{"compound": "HF-assisted hydrolysis of the Si–N bond in the silicon nitride cluster model Si(NH₂)₃-N(SiH₃)₂ in aqueous solution", "system": "3 further explicit waters, etchant at 1 mol/L, associative path", "method": "LC-ωPBE-D3(BJ)/SMD//B3LYP-D4", "remark": "this method missed its lab check; probably overstates the barrier, as another protonated group would leave first; ωB97M-V's Si-N barriers are far below those from measured etch rates", "Gibbs energy of activation at 25 °C taken as the largest increase from the reactants or any preceding minimum [kJ/mol]": 86.4, "log10 of the Eyring rate constant per bond (s⁻¹) at 25 °C and 1 M etchant": -2.3}
{"compound": "the aqueous cleavage of the Si-Ge bond of SiHF2-GeH3 (a cluster model of SiGe) by OH⁻", "system": "3 further explicit waters, etchant at 1 mol/L, an alternative to the lowest path found, associative path", "method": "PBE0-D3(BJ)/SMD//B3LYP-D4", "remark": "this method missed its lab check; rough, as a constrained structure stands in for a saddle; ωB97M-V's barriers for Ge and SiGe are far above those from measured etch rates", "Gibbs energy of activation at 25 °C taken as the largest increase from the reactants or any preceding minimum [kJ/mol]": 42.7}
{"compound": "Ge–O bond cleavage in Ge(OH)₃-OSiH₃ (a cluster model of SiGe oxide) by HCl in aqueous solution", "system": "3 further explicit waters, etchant at 1 mol/L, its parts already together, associative path", "method": "ωB97M-V/SMD//B3LYP-D4", "remark": "this method missed its lab check", "Gibbs energy of activation at 25 °C taken as the largest increase from the reactants or any preceding minimum [kJ/mol]": 30.3, "log10 of the per-bond transition state theory rate in s⁻¹ at 25 °C with 1 M preformed etchant complex": 7.5}
{"compound": "Si-O bond breaking by HF(aq) in SiO₂ modeled as a Si(OSiH₃)F₂-OSiH₃ cluster", "system": "no further explicit waters, etchant at 1 mol/L, associative path", "method": "DLPNO-CCSD(T)/CBS//B3LYP-D4 plus ωB97M-V/SMD solvation", "remark": "this method missed its lab check", "Gibbs energy of activation at 25 °C taken as the largest increase from the reactants or any preceding minimum [kJ/mol]": 120.8, "log10 of the Eyring rate constant per bond (s⁻¹) at 25 °C and 1 M etchant": -8.4}
{"compound": "the aqueous cleavage of the Si-N bond of SiF3-N(SiH3)2 (a cluster model of silicon nitride) by OH⁻", "system": "3 further explicit waters, etchant at 1 mol/L, an alternative to the lowest path found, associative path", "method": "PBE0-D3(BJ)/SMD//B3LYP-D4", "remark": "this method missed its lab check; rough, as a constrained structure stands in for a saddle; ωB97M-V's Si-N barriers are far below those from measured etch rates", "Gibbs energy of activation at 25 °C taken as the largest increase from the reactants or any preceding minimum [kJ/mol]": 77.9}
{"compound": "Ti–O bond scission in Ti(OH)₂F-OTi(OH)₃, a molecular model of TiO₂, via acidic hydrolysis with H₃O⁺ in water", "system": "3 further explicit waters, etchant at 1 mol/L, hydrolysis", "method": "r2SCAN-D4/SMD//B3LYP-D4", "remark": "this method missed its lab check; the metal has fewer neighbors than in many solids, so may react far more easily than its film; the metal may hold too few waters; ωB97M-V's barriers on metals are below measured ones; forms with a further bridge, which can be much lower, were left out", "Gibbs energy of activation at 25 °C taken as the largest increase from the reactants or any preceding minimum [kJ/mol]": 33.8, "log10 of the Eyring rate constant per bond (s⁻¹) at 25 °C and 1 M etchant": 6.9}
{"compound": "aqueous-phase Si-N cleavage by HF + HCl in Si(NHSiH₃)₂(OH)-NHSiH₃ (SiN cluster model)", "system": "3 further explicit waters, etchant at 1 mol/L, its parts already together, an alternative to the lowest path found, associative path", "method": "LC-ωPBE-D3(BJ)/SMD//B3LYP-D4", "remark": "this method missed its lab check; ωB97M-V's Si-N barriers are far below those from measured etch rates", "Gibbs energy of activation at 25 °C taken as the largest increase from the reactants or any preceding minimum [kJ/mol]": 34.6}
{"compound": "water-induced Si–C bond rupture in a low-κ organosilicate modeled as a Si(OSiH₃)(OH)₂-CH₃ cluster in aqueous solution", "system": "3 further explicit waters, in pure water, an alternative to the lowest path found, direct path with no adduct", "method": "PBE0-D3(BJ)/SMD//B3LYP-D4", "remark": "this method missed its lab check", "Gibbs energy of activation at 25 °C taken as the largest increase from the reactants or any preceding minimum [kJ/mol]": 196.8}
{"compound": "Si-H bond cleavage in Si(GeH₃)F₂-H (SiGe cluster model) by aqueous HF", "system": "3 further explicit waters, etchant at 1 mol/L, associative path", "method": "LC-ωPBE-D3(BJ)/SMD//B3LYP-D4", "remark": "this method missed its lab check", "Gibbs energy of activation at 25 °C taken as the largest increase from the reactants or any preceding minimum [kJ/mol]": 60.6, "log10 of the Eyring rate constant per bond (s⁻¹) at 25 °C and 1 M etchant": 2.2}
{"compound": "Si-O bond breaking by HF₂⁻(aq) in SiO₂ modeled as a SiF₃-OSi(OH)₂F cluster", "system": "3 further explicit waters, etchant at 1 mol/L, associative path", "method": "LC-ωPBE-D3(BJ)/SMD//B3LYP-D4", "remark": "this method missed its lab check", "Gibbs energy of activation at 25 °C taken as the largest increase from the reactants or any preceding minimum [kJ/mol]": 25.7, "log10 of the Eyring rate constant per bond (s⁻¹) at 25 °C and 1 M etchant": 8.3}
{"compound": "Si-H bond cleavage in Si(GeH₃)₂F-H (SiGe cluster model) by aqueous HF₂⁻", "system": "3 further explicit waters, etchant at 1 mol/L, associative path", "method": "PBE0-D3(BJ)/SMD//B3LYP-D4", "remark": "this method missed its lab check; B3LYP-D4 and ωB97M-V disagree, so the saddle may be misplaced", "Gibbs energy of activation at 25 °C taken as the largest increase from the reactants or any preceding minimum [kJ/mol]": 62.6, "log10 of the Eyring rate constant per bond (s⁻¹) at 25 °C and 1 M etchant": 1.8}
{"compound": "Si(NHSiH₃)₂F-NHSiH₃ + 2 HF reaction in water (Si–N cleavage, silicon nitride cluster model)", "system": "3 further explicit waters, etchant at 1 mol/L, its parts already together, associative path", "method": "LC-ωPBE-D3(BJ)/SMD//B3LYP-D4", "remark": "this method missed its lab check; ωB97M-V's Si-N barriers are far below those from measured etch rates", "Gibbs energy of activation at 25 °C taken as the largest increase from the reactants or any preceding minimum [kJ/mol]": 50.7, "log10 of the per-bond transition state theory rate in s⁻¹ at 25 °C with 1 M preformed etchant complex": 3.9}
{"compound": "aqueous oxidation of the Si-Si bond of Si(OH)-Si across the dimer of a nine-atom cage cut from Si(100) and capped with H (a cluster model of silicon) by HO2⁻", "system": "3 further explicit waters, etchant at 1 mol/L, multistep oxidation", "method": "PBE0-D3(BJ)/SMD//B3LYP-D4", "remark": "this method missed its lab check", "Gibbs energy of activation at 25 °C taken as the largest increase from the reactants or any preceding minimum [kJ/mol]": 44.7, "log10 of the Eyring rate constant per bond (s⁻¹) at 25 °C and 1 M etchant": 5.0}
{"compound": "the aqueous cleavage of the Zn-O bond of Zn(OH)(H2O)2-OIn(OH)2(H2O) (a cluster model of an oxide of In, Ga, Zn or Sn, such as IGZO or ITO) by HF with H3O⁺", "system": "3 further explicit waters, etchant at 1 mol/L, its parts already together, a path on which the metal first binds the new group", "method": "PBE0-D3(BJ)/SMD//B3LYP-D4", "remark": "this method missed its lab check; the metal has fewer neighbors than in many solids, so may react far more easily than its film; the metal may hold too few waters; ωB97M-V's barriers on metals are below measured ones; forms with a further bridge, which can be much lower, were left out", "Gibbs energy of activation at 25 °C taken as the largest increase from the reactants or any preceding minimum [kJ/mol]": 37.0, "log10 of the per-bond transition state theory rate in s⁻¹ at 25 °C with 1 M preformed etchant complex": 6.3}
{"compound": "aqueous HF + H₃O⁺ etch step on SiN_x (cage cluster Si₄(NH)₆, Si-N bond broken at corner Si(OH)-NH, other corners H-passivated)", "system": "3 further explicit waters, etchant at 1 mol/L, its parts already together, an alternative to the lowest path found, associative path", "method": "ωB97M-V/SMD//B3LYP-D4", "remark": "this method missed its lab check; ωB97M-V's Si-N barriers are far below those from measured etch rates", "Gibbs energy of activation at 25 °C taken as the largest increase from the reactants or any preceding minimum [kJ/mol]": 15.8}
{"compound": "the aqueous cleavage of the In-O bond of In(OH)2(H2O)-OGa(OH)2(H2O) (a cluster model of an oxide of In, Ga, Zn or Sn, such as IGZO or ITO) by H3PO4", "system": "3 further explicit waters, etchant at 1 mol/L, a path on which the metal first binds the new group", "method": "ωB97M-V/C-PCM//B3LYP-D4", "remark": "this method missed its lab check; the metal has fewer neighbors than in many solids, so may react far more easily than its film; the metal may hold too few waters; ωB97M-V's barriers on metals are below measured ones; forms with a further bridge, which can be much lower, were left out", "Gibbs energy of activation at 25 °C taken as the largest increase from the reactants or any preceding minimum [kJ/mol]": 47.0, "log10 of the Eyring rate constant per bond (s⁻¹) at 25 °C and 1 M etchant": 4.6}